Computed values

hexagonal BaTiO3 (P63/mmc), Sc substituting for Ba (site 1 of 2), 1 in 6; PBEsol (remark: doubtful: the result may have an error that comes from the set-up or the analysis); mean dopant–neighbour distance over the 12 closest atoms: 2.733 Å
NaPbIrH$_{6}$ (F$\bar{4}$3m), Sb on the Pb site, 1 in 4; r2SCAN (remark: doubtful: the result may have an error that comes from the set-up or the analysis); mean dopant–neighbour distance over the 12 closest atoms: 2.620 Å
In (I4/mmm), V substituting for In, 1 in 32; r2SCAN; mean dopant–neighbour distance over the 12 closest atoms: 3.207 Å; change in average atomic volume: -2.110 %
tetragonal strontium titanate (I4/mcm), Ta on the Sr site, 1 in 8; r2SCAN; mean dopant–neighbour distance over the 12 closest atoms: 2.641 Å; change in average atomic volume: 0.254 %
Sr$_{3}$CaFe$_{4}$O$_{12}$ (Amm2), K on the Sr site (site 3 of 3), 1 in 6; PBEsol; mean dopant–neighbour distance over the 12 closest atoms: 2.694 Å
Ni3Ti-type TiPt$_{3}$, Si on the Pt site (site 2 of 2), 1 in 24; r2SCAN (remark: doubtful: the cell, or its vacuum, may be too small for this result); mean dopant–neighbour distance over the 12 closest atoms: 2.765 Å
AgCu$_{3}$Zn$_{4}$ (P4/mmm), Cd on the Cu site (site 3 of 3), 1 in 12; r2SCAN; mean dopant–neighbour distance over the 12 closest atoms: 2.719 Å; change in average atomic volume: 2.338 %
six-layer hexagonal barium ruthenate, Y on the Ba site (site 1 of 2), 1 in 6; r2SCAN (remark: doubtful: the result may have an error that comes from the set-up or the analysis); mean dopant–neighbour distance over the 12 closest atoms: 2.758 Å
PdTl2Cl6 (Fm-3m), Sn substituting for Tl, 1 in 8; PBEsol (remark: doubtful: the result may have an error that comes from the set-up or the analysis); mean dopant–neighbour distance over the 12 closest atoms: 3.328 Å
potassium μ-oxo-bis(pentachlororuthenate(IV)) (K$_{4}$Ru$_{2}$OCl$_{10}$) (I4/mmm), Ca on the K site (12-fold site), 25% Ca; PBEsol (remark: doubtful: the result may have an error that comes from the set-up or the analysis); mean dopant–neighbour distance over the 12 closest atoms: 3.344 Å
WCdBa2O6 (I4/m), Ca incorporated on the Ba sublattice, 1 of 6 replaced; HSE06 (remark: doubtful: the result may have an error that comes from the set-up or the analysis); mean dopant–neighbour distance over the 12 closest atoms: 2.915 Å
hexagonal perovskite barium nickelate, Eu on the Ba site, 1 in 6; PBEsol (remark: doubtful: the result may have an error that comes from the set-up or the analysis); mean dopant–neighbour distance over the 12 closest atoms: 2.766 Å